Relaxed structures from a DFT study of these cases:
- an O vacancy with added Cl near the interface of Al2O3 on Si(001)
- an O vacancy near the interface of Al2O3 on Si(001)

They can include metastable forms and reference structures, such as a clean host or a free molecule. Learned potentials proposed many of the starting structures, and made any amorphous part.

A periodic cell (Al54ClH4O92Si104, charge +1), relaxed in HSE06:
255
Lattice="10.8885 0 0 0 10.8885 0 0.0498 0.3116 31.9149" pbc="T T T"
O 1.439 4.227 0.061
O 4.013 7.07 0.127
Si 0.227 5.28 0.537
Si 5.093 5.907 0.538
Si 5.991 10.419 0.502
Si 8.361 2.566 0.551
Si 10.684 0.439 0.69
Si 2.546 3.175 0.722
Si 3.023 8.232 0.726
Si 7.72 8.757 0.658
Si 6.856 1.325 1.845
Si 1.368 6.943 1.824
Si 6.787 6.964 1.847
Si 9.55 4.154 1.879
Si 9.48 9.691 1.894
Si 1.412 1.542 1.979
Si 4.098 4.327 1.993
Si 4.295 9.665 2
Si 2.828 0.142 3.237
Si 5.505 2.822 3.16
Si 8.19 5.58 3.164
Si 0.019 8.303 3.18
Si 10.878 2.849 3.332
Si 2.698 5.646 3.321
Si 8.193 0.127 3.356
Si 5.526 8.258 3.374
Si 6.847 4.205 4.545
Si 4.142 1.52 4.603
Si 9.543 6.943 4.565
Si 1.406 9.662 4.553
Si 9.552 1.492 4.689
Si 1.371 4.234 4.65
Si 4.096 6.949 4.678
Si 6.866 9.628 4.709
Si 5.484 5.547 5.947
Si 0.061 0.115 5.963
Si 5.472 0.138 5.992
Si 2.758 2.858 5.969
Si 8.184 2.883 5.981
Si 10.897 5.601 5.974
Si 2.737 8.328 5.98
Si 8.231 8.267 6.015
Si 1.401 1.483 7.336
Si 6.837 1.507 7.337
Si 4.127 4.211 7.318
Si 9.552 4.232 7.347
Si 6.837 6.902 7.34
Si 1.39 6.956 7.331
Si 9.596 9.656 7.333
Si 4.098 9.664 7.355
Si 2.741 0.126 8.718
Si 8.218 0.136 8.668
Si 0.025 2.846 8.69
Si 5.474 2.864 8.686
Si 2.773 5.581 8.662
Si 8.2 5.572 8.722
Si 0.05 8.314 8.697
Si 5.47 8.276 8.692
Si 4.122 1.499 10.029
Si 1.411 4.224 10.013
Si 9.568 6.976 10.04
Si 6.853 9.66 10.017
Si 9.543 1.487 10.076
Si 6.842 4.193 10.067
Si 4.128 6.896 10.076
Si 1.375 9.656 10.095
Si 0.05 5.6 11.347
Si 5.513 0.158 11.358
Si 2.762 2.853 11.369
Si 2.752 8.266 11.408
Si 8.207 8.327 11.405
Si 10.875 0.121 11.46
Si 8.16 2.824 11.454
Si 5.526 5.546 11.454
Si 1.38 1.528 12.728
Si 9.547 4.278 12.678
Si 4.167 9.664 12.653
Si 4.183 4.102 12.765
Si 1.382 6.905 12.777
Si 6.914 6.947 12.787
Si 6.81 1.441 12.864
Si 9.472 9.681 12.868
Si 10.877 2.946 14.012
Si 2.833 5.496 14.017
Si 5.545 8.382 14.039
Si 2.789 10.999 13.965
Si 10.842 8.25 14.13
Si 8.296 5.595 14.164
Si 5.429 2.723 14.283
Si 8.086 11.006 14.348
Si 4.199 6.956 15.24
Si 1.369 9.713 15.27
Si 1.459 4.174 15.369
Si 9.535 1.682 15.471
Si 6.862 4.235 15.456
Si 3.987 1.243 15.636
Si 9.606 6.938 15.677
Si 6.668 9.563 15.77
Si 0.43 0.595 16.433
Si 2.692 8.226 16.445
Si 2.129 2.254 16.596
Si 5.712 5.864 16.636
Si 0.591 5.866 16.717
Si 8.216 3.035 16.972
O 1.661 7.106 17.08
Si 7.968 8.04 17.052
Si 4.801 10.433 17.24
Cl 6.871 1.358 17.322
O 6.879 6.812 17.356
O 3.7 9.057 17.634
H 4.909 5.255 17.713
H 0.084 0.235 17.839
O 0.504 5.125 18.17
O 2.15 2.372 18.259
O 8.524 8.718 18.398
O 8.43 3.466 18.48
O 4.97 11.035 18.806
Al 1.594 0.881 19.306
Al 0.983 3.648 19.265
O 1.63 10.037 19.272
Al 3.708 8.364 19.407
O 5.379 7.698 19.455
Al 6.947 0.789 19.584
O 8.709 0.568 19.692
O 0.286 2.041 19.677
O 2.415 4.664 19.689
Al 1.137 6.063 19.737
O 5.34 4.779 19.803
O 2.251 7.503 19.836
O 7.891 5.631 19.893
Al 6.222 6.22 19.921
Al 8.639 9.559 19.962
O 10.72 7.242 20.131
Al 7.677 3.794 20.166
O 6.565 2.334 20.272
Al 0.882 8.804 20.338
O 6.872 10.048 20.331
O 0.094 4.739 20.487
Al 4.289 11.04 20.529
O 2.806 1.08 20.593
Al 3.872 4.463 20.598
Al 9.806 1.554 20.662
Al 9.174 6.561 20.738
O 4.199 9.333 20.805
O 10.219 9.673 20.761
Al 5.943 8.643 21.026
O 8.175 8.075 21.113
O 9.068 3.09 21.186
O 4.112 3.058 21.643
O 6.017 6.793 21.654
O 5.273 0.726 21.869
O 6.935 4.077 22.035
O 3.416 5.563 22.003
O 10.613 0.919 22.073
Al 2.686 2.052 22.063
Al 5.84 2.518 22.056
O 1.394 9.21 22.109
O 1.465 3.325 22.226
Al 10.539 4.372 22.158
O 9.102 5.625 22.272
Al 10.642 10.02 22.51
Al 4.68 6.508 22.736
O 6.209 9.151 22.766
O 7.366 1.676 22.875
Al 8.218 8.438 22.89
Al 6.676 10.934 22.912
Al 8.349 3.113 22.961
Al 2.191 4.74 22.981
O 0.73 5.672 23.034
Al 7.295 5.536 23.125
O 10.009 8.324 23.198
O 8.359 10.217 23.228
O 3.983 7.951 23.338
O 2.096 1.058 23.366
Al 2.443 8.783 23.421
O 10.089 3.129 23.478
Al 0.324 1.7 23.646
O 5.311 2.741 23.949
O 5.526 5.548 23.906
O 7.647 7.136 23.94
Al 10.913 7.015 23.973
O 7.973 4.314 24.323
Al 4.99 9.208 24.284
O 10.716 10.83 24.266
O 2.988 4.114 24.393
O 5.766 10.854 24.505
O 1.472 7.884 24.6
O 3.237 9.876 24.606
Al 4.754 4.215 24.675
Al 9.101 10.465 24.837
Al 2.199 0.477 25.106
Al 5.11 1.45 25.09
O 1.035 2.033 25.393
O 10.267 6.143 25.359
Al 8.886 5.048 25.604
Al 7.384 7.667 25.645
O 5.703 8.298 25.65
O 3.48 1.617 25.696
O 8.535 9.028 25.678
Al 2.326 3.174 25.864
O 8.531 0.585 26.181
Al 1.973 8.411 26.252
O 7.724 6.087 26.431
O 1.488 10.208 26.435
O 4.49 4.355 26.453
O 1.858 4.92 26.527
O 5.897 2.036 26.565
O 9.881 4.214 26.82
O 3.463 7.443 26.766
Al 0.284 5.722 26.927
Al 3.394 5.703 27.066
Al 7.359 1.365 27.195
O 0.784 7.497 27.202
Al 8.224 9.75 27.347
Al 5.195 8.112 27.427
O 2.754 2.907 27.744
Al 4.731 2.869 27.672
O 7.259 8.274 27.662
Al 0.43 10.855 27.739
O 9.945 9.718 27.908
Al 9.688 2.97 28.01
O 7.978 2.638 28.186
Al 7.622 6.574 28.164
O 7.055 10.876 28.219
O 10.623 1.506 28.344
O 5.662 6.538 28.256
O 4.696 9.422 28.387
O 9.437 6.871 28.532
Al 10.62 8.133 28.484
O 0.529 5.207 28.681
O 4.44 1.352 28.766
O 3.326 5.28 28.842
O 5.61 3.78 28.945
Al 1.923 4.189 28.899
O 1.809 10.944 28.936
Al 2.714 1.544 28.951
Al 5.459 10.749 29.132
O 7.969 5.212 29.286
Al 5.012 5.4 29.417
Al 7.289 3.629 29.534
Al 9.821 5.397 29.625
O 9.919 3.505 29.691
O 1.658 2.686 29.896
O 0.54 8.617 29.868
Al 10.862 2.064 30.188
Al 1.402 9.948 30.382
O 5.702 10.913 30.848
O 0.405 0.435 31.047
O 5.517 5.555 31.037
O 7.537 3.156 31.156
O 10.305 6.003 31.168
H 8.197 8.689 31.194
O 2.604 9.585 31.508
H 3.401 2.853 31.557
O 9.78 1.977 31.888

A periodic cell (Al54ClH4O92Si104, net moment 1 μB), relaxed in HSE06:
255
Lattice="10.8885 0 0 0 10.8885 0 0.0498 0.3116 31.9149" pbc="T T T"
O 1.4 4.19 0.102
O 3.985 7.053 0.138
Si 5.076 5.9 0.548
Si 5.98 10.407 0.509
Si 8.352 2.566 0.55
Si 0.21 5.27 0.56
Si 10.674 0.448 0.679
Si 2.519 3.146 0.747
Si 3.005 8.219 0.746
Si 7.699 8.736 0.668
Si 6.844 1.314 1.845
Si 1.352 6.926 1.844
Si 9.525 4.143 1.896
Si 6.763 6.949 1.866
Si 9.469 9.68 1.881
Si 1.386 1.52 2.007
Si 4.081 4.307 1.996
Si 4.282 9.648 2.014
Si 5.48 2.796 3.166
Si 8.156 5.556 3.181
Si 10.877 8.282 3.188
Si 2.8 0.109 3.253
Si 10.846 2.826 3.349
Si 2.677 5.616 3.334
Si 8.173 0.102 3.354
Si 5.5 8.235 3.393
Si 4.114 1.49 4.612
Si 6.815 4.174 4.559
Si 9.512 6.918 4.576
Si 1.375 9.63 4.567
Si 9.522 1.46 4.702
Si 1.344 4.205 4.664
Si 4.069 6.917 4.693
Si 6.844 9.602 4.718
Si 0.026 0.077 5.979
Si 5.438 0.101 6
Si 2.724 2.819 5.983
Si 8.146 2.845 5.993
Si 5.448 5.509 5.965
Si 10.86 5.565 5.984
Si 8.195 8.232 6.03
Si 2.7 8.287 5.992
Si 6.798 1.467 7.348
Si 4.09 4.168 7.334
Si 1.351 6.914 7.343
Si 1.367 1.441 7.353
Si 9.515 4.19 7.358
Si 6.8 6.862 7.358
Si 4.06 9.622 7.364
Si 9.56 9.614 7.351
Si 8.173 0.092 8.68
Si 5.43 2.812 8.701
Si 10.87 2.798 8.707
Si 2.724 5.531 8.674
Si 8.157 5.52 8.738
Si 5.422 8.23 8.707
Si 10.895 8.26 8.714
Si 2.699 10.962 8.734
Si 4.079 1.442 10.047
Si 1.365 4.174 10.03
Si 6.806 9.616 10.026
Si 9.497 1.435 10.092
Si 6.8 4.134 10.084
Si 4.075 6.843 10.088
Si 9.526 6.916 10.059
Si 1.327 9.601 10.112
Si 2.707 2.79 11.379
Si 10.885 5.535 11.377
Si 2.692 8.201 11.428
Si 8.155 8.274 11.404
Si 5.471 10.992 11.383
Si 8.115 2.764 11.48
Si 5.467 5.483 11.457
Si 10.815 10.943 11.477
Si 1.316 1.468 12.736
Si 9.5 4.207 12.718
Si 4.115 9.596 12.66
Si 4.133 4.032 12.77
Si 1.318 6.846 12.812
Si 6.862 6.886 12.77
Si 6.775 1.374 12.9
Si 9.403 9.614 12.888
Si 2.768 5.406 14.023
Si 5.49 8.295 14.035
Si 2.726 10.931 13.954
Si 10.799 2.839 14.061
Si 8.218 5.542 14.167
Si 10.748 8.18 14.169
Si 5.395 2.679 14.298
Si 8.038 10.922 14.399
Si 4.144 6.863 15.226
Si 1.298 9.65 15.264
Si 1.384 4.099 15.381
Si 6.848 4.163 15.49
Si 3.96 1.175 15.591
Si 9.436 1.62 15.57
Si 9.513 6.837 15.732
Si 6.585 9.462 15.785
Si 2.625 8.136 16.404
Si 0.399 0.546 16.463
Si 2.124 2.19 16.574
Si 5.642 5.772 16.65
Si 0.523 5.781 16.751
Si 8.516 3.385 16.957
O 1.588 7.041 17.078
Si 7.871 7.96 17.124
Si 4.75 10.382 17.186
Cl 6.781 1.162 17.413
O 6.75 6.725 17.534
O 3.621 8.984 17.508
H 4.781 5.141 17.668
H 0.181 11.044 17.896
O 2.256 2.319 18.233
O 0.525 5.069 18.229
O 8.454 8.681 18.448
O 8.241 3.41 18.534
O 4.631 10.841 18.768
Al 1.169 3.617 19.25
Al 1.725 0.846 19.315
O 1.853 9.963 19.343
O 5.308 7.875 19.427
Al 3.582 8.659 19.393
Al 7.134 0.933 19.558
O 2.6 4.677 19.563
O 8.839 0.608 19.728
O 0.408 2.035 19.662
Al 1.236 6.048 19.736
Al 6.253 6.397 19.699
O 5.537 4.82 19.793
O 7.925 5.76 19.854
O 2.286 7.519 19.862
Al 8.665 9.629 19.967
Al 7.524 3.925 20.148
O 10.758 7.192 20.142
O 6.548 2.346 20.34
O 6.844 10.203 20.315
Al 0.928 8.754 20.369
Al 4.01 4.51 20.547
Al 4.387 11.075 20.544
O 2.9 1.126 20.602
Al 9.895 1.68 20.648
O 0.399 4.658 20.589
Al 9.144 6.704 20.713
O 10.293 9.672 20.723
O 4.189 9.397 20.937
Al 5.911 8.723 21.008
O 9.077 3.193 21.144
O 8.188 8.208 21.118
O 4.192 3.133 21.636
O 6.025 6.876 21.556
O 5.23 0.794 21.983
O 10.673 0.972 22.045
O 6.959 4.136 22.037
O 3.439 5.577 21.954
Al 2.884 2.001 22.119
Al 5.875 2.558 22.094
Al 10.488 4.49 22.133
O 1.425 9.204 22.118
O 9.12 5.731 22.223
O 1.586 3.174 22.432
Al 10.709 10.073 22.494
Al 4.706 6.559 22.651
O 6.258 9.203 22.771
O 7.388 1.733 22.904
Al 8.381 3.162 22.928
Al 8.227 8.525 22.901
Al 6.695 10.988 22.941
Al 2.223 4.731 22.954
O 0.757 5.677 23.041
Al 7.321 5.602 23.102
O 10.028 8.372 23.186
O 8.392 10.295 23.249
O 2.227 0.94 23.346
O 4.029 7.978 23.343
O 10.119 3.211 23.415
Al 2.489 8.809 23.422
Al 0.489 1.858 23.509
O 5.561 5.617 23.847
Al 0.058 7.057 23.949
O 7.683 7.191 23.93
O 5.33 2.802 23.972
O 10.808 10.862 24.238
O 8.018 4.382 24.296
Al 5.028 9.223 24.3
O 3.044 4.24 24.421
O 5.777 10.883 24.533
O 1.503 7.9 24.583
Al 4.808 4.303 24.668
O 3.247 9.81 24.733
Al 9.195 10.521 24.829
Al 2.19 0.494 25.094
Al 5.125 1.49 25.092
O 1.095 2.117 25.293
O 10.306 6.193 25.353
Al 8.929 5.093 25.589
Al 7.445 7.715 25.639
O 3.495 1.638 25.681
O 5.763 8.327 25.657
O 8.597 9.079 25.671
Al 2.384 3.213 25.828
O 8.587 0.623 26.188
Al 2.052 8.49 26.201
O 7.769 6.131 26.426
O 4.56 4.417 26.452
O 1.492 10.274 26.451
O 5.929 2.07 26.563
O 1.896 4.936 26.589
O 9.918 4.258 26.811
O 3.519 7.483 26.758
Al 0.321 5.79 26.922
Al 3.447 5.751 27.053
Al 7.397 1.403 27.183
O 0.85 7.56 27.179
Al 8.27 9.8 27.335
Al 5.243 8.15 27.422
O 2.824 2.932 27.714
Al 4.781 2.917 27.669
O 7.314 8.322 27.66
Al 0.46 10.894 27.762
O 9.978 9.761 27.925
Al 9.72 3.016 28
O 8.011 2.682 28.174
Al 7.668 6.621 28.159
O 7.095 10.921 28.218
O 10.661 1.555 28.335
O 5.716 6.588 28.271
O 4.737 9.461 28.38
O 9.489 6.912 28.517
Al 10.675 8.175 28.462
O 0.554 5.264 28.682
O 4.489 1.396 28.776
Al 1.958 4.239 28.799
O 3.372 5.321 28.825
Al 2.762 1.591 28.941
O 5.656 3.825 28.941
O 1.851 10.992 28.953
Al 5.498 10.786 29.127
O 8.009 5.259 29.288
Al 5.05 5.44 29.413
Al 7.334 3.672 29.528
Al 9.86 5.441 29.622
O 9.943 3.544 29.688
O 1.691 2.752 29.846
O 0.577 8.658 29.858
Al 10.907 2.117 30.175
Al 1.433 9.987 30.387
O 5.708 10.912 30.853
O 0.433 0.482 31.041
O 5.525 5.57 31.044
O 7.545 3.177 31.15
O 10.313 6.021 31.185
H 8.162 8.657 31.202
O 2.595 9.592 31.544
H 3.356 2.802 31.583
O 9.775 1.989 31.887

A periodic cell (Al54ClH4O92Si104, net moment 1 μB), relaxed in HSE06:
255
Lattice="10.8885 0 0 0 10.8885 0 0.0498 0.3116 31.9149" pbc="T T T"
O 1.366 4.159 0.122
O 3.957 7.039 0.147
Si 5.963 10.393 0.516
Si 8.335 2.556 0.553
Si 0.189 5.254 0.57
Si 5.054 5.89 0.555
Si 10.654 0.443 0.676
Si 7.675 8.717 0.676
Si 2.494 3.123 0.76
Si 2.982 8.205 0.762
Si 6.822 1.303 1.846
Si 9.497 4.133 1.904
Si 1.328 6.909 1.853
Si 6.735 6.936 1.877
Si 9.449 9.667 1.877
Si 1.359 1.501 2.02
Si 4.056 4.292 1.998
Si 4.262 9.634 2.023
Si 5.45 2.777 3.169
Si 8.124 5.538 3.189
Si 10.846 8.264 3.19
Si 2.771 0.087 3.259
Si 2.65 5.595 3.338
Si 8.147 0.084 3.352
Si 10.814 2.809 3.354
Si 5.472 8.218 3.402
Si 4.08 1.472 4.615
Si 6.781 4.155 4.564
Si 9.478 6.902 4.58
Si 1.341 9.609 4.571
Si 9.489 1.442 4.704
Si 1.312 4.186 4.667
Si 4.037 6.898 4.697
Si 6.816 9.587 4.72
Si 5.402 0.079 6
Si 2.687 2.797 5.985
Si 8.109 2.822 5.994
Si 5.411 5.488 5.969
Si 10.823 5.543 5.985
Si 8.159 8.213 6.034
Si 2.662 8.263 5.994
Si 10.877 10.944 5.981
Si 6.757 1.444 7.347
Si 4.049 4.146 7.336
Si 1.312 6.891 7.344
Si 1.327 1.42 7.355
Si 9.476 4.168 7.359
Si 6.76 6.842 7.36
Si 4.021 9.599 7.362
Si 9.52 9.595 7.354
Si 5.387 2.785 8.698
Si 10.825 2.773 8.708
Si 2.679 5.505 8.675
Si 8.113 5.495 8.737
Si 5.376 8.205 8.708
Si 10.851 8.235 8.711
Si 2.656 10.934 8.731
Si 8.127 10.958 8.681
Si 4.033 1.415 10.04
Si 1.316 4.151 10.033
Si 6.756 9.594 10.024
Si 9.448 1.412 10.094
Si 6.753 4.107 10.079
Si 4.027 6.816 10.088
Si 9.481 6.893 10.056
Si 1.281 9.573 10.109
Si 2.658 2.758 11.371
Si 10.833 5.511 11.38
Si 2.637 8.169 11.427
Si 8.104 8.247 11.397
Si 5.416 10.966 11.383
Si 8.065 2.744 11.482
Si 5.416 5.448 11.451
Si 10.762 10.91 11.469
Si 1.261 1.436 12.722
Si 9.444 4.191 12.726
Si 4.054 9.568 12.652
Si 4.079 3.996 12.765
Si 1.261 6.818 12.82
Si 6.811 6.853 12.755
Si 6.719 1.355 12.896
Si 9.352 9.58 12.882
Si 2.651 10.892 13.944
Si 10.751 2.812 14.046
Si 2.707 5.361 14.018
Si 5.427 8.248 14.008
Si 8.164 5.535 14.179
Si 10.683 8.147 14.182
Si 5.327 2.642 14.302
Si 7.98 10.89 14.379
Si 4.078 6.824 15.208
Si 1.226 9.623 15.27
Si 1.327 4.057 15.386
Si 9.403 1.569 15.54
Si 6.769 4.164 15.485
Si 3.886 1.118 15.579
Si 6.527 9.416 15.74
Si 9.451 6.821 15.775
Si 2.548 8.082 16.383
Si 0.337 0.505 16.51
Si 2.074 2.155 16.587
Si 5.572 5.77 16.669
Si 0.466 5.729 16.774
Si 8.47 3.352 16.882
O 1.524 6.993 17.077
Si 4.673 10.263 17.124
Si 7.799 7.987 17.154
Cl 6.609 1.144 17.293
O 3.554 8.915 17.449
O 6.674 6.734 17.561
H 4.713 5.134 17.684
H 0.05 10.986 17.913
O 2.295 2.348 18.225
O 0.519 5.03 18.256
O 8.114 3.212 18.509
O 8.311 8.757 18.48
O 4.583 10.62 18.721
Al 7.48 1.635 19.192
Al 1.259 3.642 19.294
Al 1.926 0.907 19.402
Al 3.579 8.847 19.426
O 1.862 10.037 19.366
O 2.681 4.734 19.523
O 5.3 7.945 19.464
O 8.845 0.697 19.685
Al 1.291 6.113 19.719
Al 6.264 6.492 19.655
O 0.544 2.04 19.761
O 5.617 4.872 19.794
O 7.949 5.82 19.803
O 2.289 7.613 19.839
Al 8.516 9.765 20.006
O 10.76 7.228 20.1
Al 7.429 4.077 20.235
O 6.508 2.424 20.349
Al 0.896 8.816 20.353
O 3.238 1.163 20.516
O 6.717 10.322 20.501
Al 4.825 11.084 20.504
Al 4.07 4.559 20.552
O 0.522 4.7 20.628
Al 9.97 1.688 20.674
Al 9.136 6.812 20.683
O 10.223 9.725 20.721
O 4.226 9.485 21.012
O 9.06 3.205 21.051
O 8.139 8.273 21.122
Al 5.903 8.729 21.083
O 6.047 6.883 21.57
O 4.307 3.238 21.679
O 3.464 5.627 21.935
O 5.192 0.904 22.139
O 10.668 0.983 22.105
Al 3.175 1.894 22.118
O 7.006 4.188 22.061
Al 10.517 4.641 22.113
O 1.403 9.209 22.096
Al 5.938 2.61 22.159
O 9.13 5.796 22.166
O 1.801 3.105 22.388
Al 10.695 10.065 22.521
Al 4.726 6.582 22.67
O 6.297 9.207 22.85
O 7.457 1.769 22.891
Al 8.472 3.187 22.883
Al 2.285 4.711 22.916
Al 8.229 8.549 22.924
Al 6.74 11.015 22.938
Al 7.349 5.636 23.131
O 0.819 5.692 23.05
O 10.028 8.338 23.156
O 2.288 0.883 23.28
O 10.23 3.293 23.282
O 4.052 8.005 23.349
O 8.452 10.318 23.264
Al 0.66 1.972 23.369
Al 2.513 8.855 23.386
O 5.594 5.639 23.863
O 5.401 2.84 24.022
Al 0.106 7.08 23.954
O 7.715 7.201 23.955
O 8.114 4.4 24.268
Al 5.056 9.245 24.326
O 10.902 10.725 24.277
O 3.076 4.287 24.43
O 1.538 7.93 24.566
O 5.831 10.9 24.566
Al 4.836 4.332 24.691
O 3.261 9.807 24.757
Al 9.266 10.515 24.852
Al 2.153 0.479 25.04
Al 5.138 1.495 25.099
O 1.115 2.149 25.185
O 10.348 6.208 25.355
O 3.487 1.639 25.625
Al 8.969 5.115 25.594
Al 7.466 7.727 25.66
O 5.784 8.333 25.677
O 8.621 9.084 25.684
Al 2.411 3.206 25.793
O 8.631 0.63 26.199
Al 2.095 8.523 26.178
O 7.791 6.13 26.429
O 4.593 4.433 26.469
O 1.525 10.3 26.472
O 5.931 2.061 26.583
O 1.916 4.921 26.621
O 9.946 4.264 26.81
O 3.544 7.487 26.76
Al 0.349 5.811 26.931
Al 3.471 5.759 27.053
Al 7.415 1.401 27.175
O 0.89 7.579 27.172
Al 8.297 9.804 27.345
Al 5.256 8.152 27.432
O 2.851 2.911 27.688
Al 4.802 2.925 27.682
O 7.344 8.323 27.671
Al 0.484 10.894 27.772
O 10.003 9.764 27.938
Al 9.735 3.017 27.99
O 8.027 2.687 28.163
Al 7.69 6.623 28.163
O 7.117 10.925 28.222
O 10.689 1.564 28.322
O 5.74 6.595 28.285
O 4.755 9.463 28.39
O 9.52 6.908 28.501
Al 10.707 8.176 28.457
Al 1.976 4.239 28.745
O 0.574 5.275 28.69
O 4.509 1.401 28.792
O 3.394 5.316 28.82
Al 2.782 1.589 28.936
O 5.679 3.832 28.949
O 1.864 10.994 28.975
Al 5.517 10.791 29.13
O 8.031 5.264 29.292
Al 5.065 5.443 29.418
Al 7.357 3.674 29.524
Al 9.881 5.442 29.619
O 9.954 3.541 29.683
O 1.711 2.764 29.822
O 0.588 8.652 29.869
Al 10.934 2.124 30.159
Al 1.432 9.989 30.399
O 5.707 10.902 30.86
O 0.426 0.492 31.04
O 7.541 3.174 31.148
O 5.521 5.57 31.055
O 10.304 6.016 31.193
H 8.132 8.634 31.21
H 3.325 2.768 31.599
O 2.572 9.594 31.576
O 9.756 1.983 31.899
